Calculated properties

- CrGa (space group R-3m, no. 166): r2SCAN meta-GGA average atomic basin volume of chromium from Bader analysis 12.7 Å³, average atomic basin volume of gallium from Bader analysis 17.1 Å³